crystal & case & method & calculated gap between the highest occupied and lowest unoccupied levels of the unreacted thin slab (surface states included) [eV] & position of the slab's highest filled level on the vacuum scale prior to the reaction step [eV] & vacuum-aligned lowest empty level of the slab before the surface reaction [eV] & calculated thin-slab E_g including surface states after reaction and desorption of any gaseous byproduct [eV] & post-reaction HOMO level of the slab relative to E_vac (any gaseous by-product removed) [eV] & lowest unoccupied orbital energy of the slab on the vacuum scale after the step, once any gaseous product has left [eV] \\
\hline
β-Si₃N₄(0001) terminated with 6.0 NH₂ and 6.0 NH groups per nm² & reaction Ta-N-H* + TiCl4 → Ta-N-TiCl3* + HCl (next cycle's ligand exchange; following N-H* + TaCl5 → N-TaCl4* + HCl and then N-TaCl4* + NH3 → N-TaCl3(NH2)* + HCl and then N-TaCl3(NH2)* + NH3 → N-TaCl2(NH2)2* + HCl and then N-TaCl2(NH2)2* + NH3 → N-TaCl(NH2)3* + HCl and then N-TaCl(NH2)3* + NH3 → N-Ta(NH2)4* + HCl; the grafted Ta is bonded to one NH of the surface), periodic cell with a 1.50 nm² cross section & HSE06-D3(BJ)//r2SCAN+rVV10 & 4.10 & -4.96 & -0.86 & 2.57 & -5.68 & -3.11 \\